First-principles data

At the r²SCAN+rVV10 level, Rb2PuO2Br4 (C2/m) shows an electron effective mass me* along the b direction of 5.0 m₀.